Calculated properties

Within DFT-PBE, a sheet of InTe (+1% biaxial strain in its plane) is found to have a CBM depth below vacuum of 4.19 eV.

A 2D sheet of Sb<sub>2</sub>SSeI<sub>2</sub> (+3% biaxial strain in its plane) was studied in HSE06@PBE, where its CBM depth below vacuum equals 4.28 eV.

A sheet of ScSbSeSTe was studied in DFT-PBE (remark: doubtful), where its CBM depth below vacuum equals 4.68 eV.

Within hybrid DFT (HSE06), a 2D sheet of ordered Cd<sub>0.5</sub>Zn<sub>0.5</sub>Cl<sub>2</sub> (+1% biaxial strain in its plane) is found to have a CBM depth below vacuum of 3.44 eV.

A 2D sheet of cadmium(II) chloride (CdCl<sub>2</sub>) was studied in r2SCAN+rVV10, where its CBM depth below vacuum equals 3.56 eV.

Within DFT-PBEsol, a sheet of GaSe (on the lattice of GaS) (remark: doubtful) is found to have a CBM depth below vacuum of 3.64 eV.

A sheet of ScTeCl (+2.4% uniaxial strain in its plane, at right angles to a shortest lattice vector) was studied in DFT (r2SCAN), where its CBM depth below vacuum equals 4.88 eV.

Within DFT (r2SCAN), a sheet of CdSeMoO6 is found to have a CBM depth below vacuum of 5.11 eV.

Within DFT (r2SCAN), a sheet of InGaSe2 (+1.5% biaxial strain in its plane) (remark: doubtful) is found to have a CBM depth below vacuum of 4.56 eV.

A 2D sheet of CdSnSSe was studied in LAK (remark: doubtful), where its CBM depth below vacuum equals 3.40 eV.

Within HSE06@PBE, a 2D sheet of BiSbTe<sub>3</sub> (remark: doubtful) is found to have a CBM depth below vacuum of 3.65 eV.

Within DFT-PBEsol, a 2D sheet of Sn<sub>2</sub>HfS<sub>5</sub>Se (-2.4% biaxial strain in its plane) is found to have a CBM depth below vacuum of 5.40 eV.

A 2D sheet of Sn<sub>3</sub>CdO<sub>4</sub> was studied in DFT (LDA) (remark: doubtful), where its CBM depth below vacuum equals 2.57 eV.

A sheet of ZrTiS6 was studied in DFT-PBEsol (remark: doubtful), where its CBM depth below vacuum equals 5.23 eV.

A 2D sheet of ScSbSe<sub>2</sub>Te (+2% biaxial strain in its plane) was studied in WC (remark: doubtful), where its CBM depth below vacuum equals 4.95 eV.

A 2D sheet of tungsten(IV) selenide (WSe<sub>2</sub>) (-1% biaxial strain in its plane) was studied in DFT-PBE, where its CBM depth below vacuum equals 3.42 eV.